Calculated properties

compound & symmetry & case & functional & remark & result \\
\hline
BaMnNiAs2 & I-4m2, no. 119 & 120° magnetic spiral & DFT-LDA & - & magnetic moment 0.0 Bohr magnetons per atom \\
Cu9Zn2Ge & P4/mmm, no. 123 & - & r2SCAN meta-GGA & - & a-axis lattice constant 3.703 Å; cell length c 10.55 Å; theoretical density 8.901 g/cm^3; mean NN distance 2.551 Å \\
La4As2SbBi & P2/m, no. 10 & under uniaxial strain of +1.2% in the [100] direction & DFT (PBEsol) & - & DOS near EF (about ±0.2 eV) 0.157 states/eV per atom; E_strain 0.905 meV atom⁻¹; uniaxial stress σ (positive in tension) 0.805 GPa \\
SrNiPdSn & P-6m2 & - & HSE06 hybrid DFT & doubtful: it includes the strain energy of another functional's geometry & E_f -0.6 eV per atom \\
ZrAl3-type Pd3In & - & (001) plane strained biaxially by -1% & r2SCAN meta-GGA & - & a-axis lattice constant 4.048 Å; cell length c 15.59 Å; theoretical density 11.28 g/cm^3; mean NN distance 2.802 Å; shortest Pd–neighbor distance in the first coordination shell 2.796 Å; maximum first-shell bond length around palladium 2.863 Å \\
ScZr4TiGe4 & P4/m & - & PET-OMat-S (machine-learned potential) & - & E_f -0.8 eV per atom \\
CsKNaP & P-3m1, no. 164 & - & DFT (PBEsol) & - & effective mass of electrons 0.15 m_e \\
wurtzite-stannite copper cadmium germanium sulfide & Pmn21, no. 31 & under uniaxial strain of +1.6% in the [001] direction & r2SCAN meta-GGA & - & orientationally averaged effective hole mass (harmonic average) 0.477 m_e; E_strain 1.683 meV atom⁻¹; uniaxial stress σ (positive in tension) 1.856 GPa \\
IrMn7 & Fm-3m, no. 225 & - & WC & - & magnetic moment 0.0 Bohr magnetons per atom \\
Mn6C2O & Cmmm, no. 65 & - & DFT (PBEsol) & - & mean atomic volume 10 A^3/atom \\
GaBP2 & P-4m2, no. 115 & with the lattice vectors of GaBAs2 & optB88-vdW & - & bulk modulus B0 50 GPa \\
ScInSe3 & P21/m, no. 11 & - & DFT (PBEsol) & doubtful & effective mass of electrons 0.73 m_e \\